DFT results

| compound | space group | system | method | remark | result |
|---|---|---|---|---|---|
| gaseous Mg(SiH3)Cl⁻ | - | doublet, anion of: chloro(silyl)magnesium | ωB97X-D3(BJ) | - | Mg–Si separation 2.644 angstrom; Mg–Cl separation 2.310 angstrom; angle between the Mg–Cl and Mg–Si bonds 117 ° |
| monoclinic HfO2 | - | Ta at an interstitial site (Ta_i), net spin 0 μB at charge +3 and 1 μB at charge +2 | HSE06 | the spin is unsure; a lower electronic state was found; such values missed their lab check | emission bandwidth at 0 K for electron capture by a center of charge +3 0.48 eV |
| methyl-functionalized amorphous SiO2 (model of SiOCH) with 2.8 Si-CH3/nm² and 1.4 OH/nm² | - | reaction O-H* + Ru(EtCp)2 → O-Ru(EtCp)* + EtCpH (Ru(EtCp)2 = bis(ethylcyclopentadienyl)ruthenium) at a full inhibitor layer of acetic acid (bound by AcOH + OH* → C2H3O2* + H2O; 0.7 per nm²), 1.45 nm² cell | r2SCAN+rVV10 | one patch of a glass that a learned potential made; the slab may have a lower form | H–C distance between the reacting atoms in the transition state 1.36 angstrom; Ru–O distance between the reacting atoms in the transition state 2.15 angstrom; O–H distance between the reacting atoms in the transition state 1.24 angstrom; r_TS(Ru–C), shortest of 5 reacting contacts 2.17 angstrom; transition-state Ru···C separation, maximum of 5 reacting pairs 3.07 angstrom |
| the gas-phase reaction ReCl4 → ReCl3 + Cl | - | - | a collision-limit estimate on PBE0-D3(BJ) | not checked against measurements; a ground state's spin is unsure | log10 of an upper bound on the high-pressure rate constant in s⁻¹ at 200 °C -17.5; log10 of an upper bound on the high-pressure rate constant in s⁻¹ at 300 °C -11.4; log10 of an upper bound on the high-pressure rate constant in s⁻¹ at 400 °C -7.2 |
| adsorbate-free Mo(110) | - | Ta atom (in Cl4Ta; bonded to 4 Cl, and to 4 Mo of the surface) of the adsorbed product of the step TaCl5 → TaCl4* + Cl*, coverage 0.89 per nm² | r2SCAN ΔSCF on r2SCAN+rVV10 geometries | not checked against measurements; the product may have lower forms; less sure for a transition metal in a compound | Ta 4f7/2 binding energy shift relative to Ta bonded to 5 Cl in gas-phase TaCl5, with the work function of the adsorbate-free surface added -5.95 eV; Ta 4f7/2 binding-energy shift excluding final-state relaxation, with the pre-adsorption surface work function added (reference: Ta bonded to 5 Cl in gas-phase TaCl5) -2.62 eV; relaxation contribution to the Ta 4f7/2 chemical shift relative to Ta bonded to 5 Cl in the free TaCl5 molecule, after addition of the adsorbate-free substrate's work function -3.33 eV |
| reaction Ru(tmm)(CO)3(g) + SiCl4(g) → Ru(s) + SiCl2(g) + 2 C2H2(g) + 3 CO(g) + 2 HCl(g) | - | tmm: trimethylenemethane | rev-vdW-DF2 | this method missed its lab check, putting depositions too far uphill | E_elec(products) − E_elec(reactants) 9.95 eV; reaction free energy ΔG(T = 200 °C, p_i = 1 bar for each gas) 4.92 eV; reaction free energy ΔG(T = 300 °C, p_i = 1 bar for each gas) 3.99 eV; reaction free energy ΔG(T = 400 °C, p_i = 1 bar for each gas) 3.07 eV |
| a free-standing (100) film of 4 cation layers cut from α-PbO2-type (Pbcn) GeO2 | - | indexed on a 4.3 × 5.3 × 4.8 Å cell, bare | r2SCAN+rVV10 | the same calculation in HSE06 missed its lab check; the k-mesh can miss a band edge | IP (bulk VBM, average of both sides) 9.24 eV |
| Ni vacancy on Si-terminated fluorite NiSi2(111) | - | ideal cut, lowest-energy termination | RPBE | the same calculation in r2SCAN missed its lab check on pure metals' adatoms; which defect holds an off-stoichiometry is unsure; a lower path may exist; a lower form of the defect may exist; this ideal face wouldn't be stable in equilibrium | Q (E_f + E_m) for the stoichiometric crystal at 300 °C 2.30 eV |
| an isolated pair of neutral Li and S atoms | - | lowest electronic state found, positive if the S end is positive | scalar-relativistic r2SCAN | - | dipole moment function μ(R) at R = 1.2 Å -3.22 D; dipole moment function μ(R) at R = 1.3 Å -3.44 D; dipole moment function μ(R) at R = 1.4 Å -3.73 D; dipole moment function μ(R) at R = 1.5 Å -4.07 D; dipole moment function μ(R) at R = 1.6 Å -4.45 D |
| an interstitial O2 molecule in amorphous In2O3 | - | charge -2, as a peroxide ion, with O bonded to In at 2.16 Å, In at 2.22 Å, In at 2.62 Å, and O bonded to In at 2.20 Å, In at 2.23 Å | r2SCAN | a learned potential made the glass | bond length d(O-O) 1.472 angstrom; wavenumber of the highest harmonic normal mode of the defect in a frozen host 864 cm⁻¹; mean Bader charge on those oxygen atoms -0.70 e |
| amorphous In-Ga-Zn oxide (In:Ga:Zn = 1:1:4) | - | O atom (neighbours Zn at 2.05 Å (which has 5 O), Zn at 2.05 Å (4 O), In at 2.15 Å (5 O), In at 2.22 Å (4 O); 2.39 Å from the defect) at an O vacancy (charge +1; the missing O was bonded to 2 In and 2 Zn; nearest metals In at 1.7 Å, Zn at 2.0 Å, Zn at 2.3 Å, Ga at 3.0 Å and In at 3.1 Å) | r2SCAN | a learned potential made the glass; this form is never the stable one in HSE06 | l = 0 component of the spin population in the atom's PAW augmentation sphere 0.004 electrons; atomic p spin population (PAW sphere) 0.056 electrons |
| hydrogenated amorphous silicon carbide (SiC:H) with 42% H (modelled as Si40C44H60) | - | reaction Si-C + NH3 → Si-NH2 + H-C of one molecule with one Si-C bond, at one 1.9 Å bond picked as typical, with the attacked Si bonded to 4 C, and the leaving C to 2 H and 2 Si at angles of 106°, 108° and 109° to the bond, with the molecule beside it, before it reacts | r2SCAN+rVV10 | the glass is a bond-switching model | partial charge of the attacked silicon from Bader analysis 2.76 e; net Bader charge on the departing C -1.38 e; net Bader charge on the reacting molecule's N -1.19 e; q_Bader(transferred H) 0.40 e |
| TiSi2 | Cmcm | P on Si's site, the 4c Si site whose nearest neighbor is Si at 2.38 Å | r2SCAN + defect scattering theory | not checked against measurements | Tr(Δρ_0)/(3c) (c → 0) 3.32 μΩ cm per at.%; residual resistivity increase per at.% of defects along [100], dilute limit 2.53 μΩ cm per at.%; Δρ_0,b/c in the dilute limit 5.46 μΩ cm per at.%; out-of-plane (c-axis) residual resistivity per at.%, dilute limit 1.97 μΩ cm per at.% |
| 4-atom Ag cluster on the W(110) surface | - | lowest form found, unreacted with the surface | PBEsol | the same calculation in r2SCAN+rVV10 missed its lab check | E_b = [n E_adatom/slab − E_cluster/slab − (n − 1) E_slab]/n 0.11 eV; energy to remove one atom from the cluster as an isolated adatom 0.19 eV; E_f/atom, referenced to the bulk metal -0.14 eV; E_b/n relative to isolated gas-phase atoms (positive = bound) 3.23 eV; E_frag (2 + 2 atoms, fragments adsorbed) 0.26 eV |
| diffusion of the Al vacancy along the (101)[010] symmetric tilt grain boundary in θ-CuAl2 | - | - | PBEsol | not checked against measurements; a lower structure of the clean boundary exists | migration energy barrier in the [010] direction 0.73 eV; migration energy barrier in the [-101] direction 0.73 eV; lowest-direction migration energy relative to bulk 0.21 eV; migration barrier in the easiest direction minus the bulk's, plus the segregation energy -0.37 eV |
| single Br atom on free-standing single-layer 1H-WS2 with a monovacancy in the upper S plane | - | - | RPBE-D3(0) on r2SCAN+rVV10 geometries | r2SCAN+rVV10 missed the one such barrier measured; bonds of the sheet break open; the atom probably desorbs more easily than it passes; partly strain, at r2SCAN+rVV10's lattice constant | barrier to pass through the sheet from where it lands (from above) 8.50 eV; barrier to pass through the sheet from where it lands (from below) 7.31 eV |